Ba15Be4O12Te7 [P-3m1] by r2SCAN → formation enthalpy -2.56 eV atom⁻¹
Cl6Cs2Mo [I4/mmm] by r2SCAN+rVV10 → formation enthalpy -1.83 eV atom⁻¹; vs observed: Cl6Cs2Mo (Fm-3m): formation enthalpy = -1.741 eV/atom (single crystal, 298 K)
GaITe [Pna21] by rev-vdW-DF2 → formation enthalpy -0.28 eV atom⁻¹
Cs3HgH4Cl [I4/mcm] by r2SCAN+rVV10 → formation enthalpy -0.66 eV atom⁻¹
Sr2BeWN4 [I-4] by r2SCAN → formation enthalpy -1.02 eV atom⁻¹
AgSTe [P2/m] by r2SCAN → formation enthalpy -0.01 eV atom⁻¹
AsNaZn [Pnma] by r2SCAN+rVV10 → formation enthalpy -0.53 eV atom⁻¹
CaHg2Li [Fm-3m] by r2SCAN → formation enthalpy -0.45 eV atom⁻¹
Ge6Rh4Sr [P-6m2] by PBEsol → formation enthalpy -0.53 eV atom⁻¹
PbSc2Zr2O6 [I4/mmm] by r2SCAN → formation enthalpy -3.22 eV atom⁻¹
CuScSn [P63mc] by HSE06 → formation enthalpy -0.61 eV atom⁻¹
Na11Lu5C2P2 [P-3m1] by r2SCAN → formation enthalpy -0.45 eV atom⁻¹